{"compound": "La3GeN", "space_group": "P4/mbm", "method": "PET-OMat-S (machine-learned potential)", "formation energy per atom [eV per atom]": -0.9}
{"compound": "TiCoP", "space_group": "Pnma", "method": "r2SCAN", "formation energy per atom [eV per atom]": -1.1}
{"compound": "Sr₄SbAsBr₂", "space_group": "I4̄m2", "method": "PBEsol", "formation energy per atom [eV per atom]": -1.6}
{"compound": "Cs2CuAuCl2Br4", "space_group": "I4/mmm", "method": "SCAN+rVV10", "remark": "doubtful: it includes the strain energy of another functional's geometry", "formation energy per atom [eV per atom]": -1.3}
{"compound": "Bi₂STeCl₂", "space_group": "P3m1", "method": "GAM", "remark": "doubtful: it includes the strain energy of another functional's geometry", "formation energy per atom [eV per atom]": -0.6}
{"compound": "ZrTiPdIn", "space_group": "P4mm", "method": "PBEsol", "formation energy per atom [eV per atom]": -0.4}
{"compound": "Zr₂Ag₃PdSn₂", "space_group": "Pn3̄m", "method": "optB88-vdW", "remark": "doubtful: it includes the strain energy of another functional's geometry", "formation energy per atom [eV per atom]": -0.1}
{"compound": "Mg₃Y₃PtPd₂", "space_group": "P6̄2m", "method": "MS-PBEl", "remark": "doubtful: it includes the strain energy of another functional's geometry", "formation energy per atom [eV per atom]": -0.8}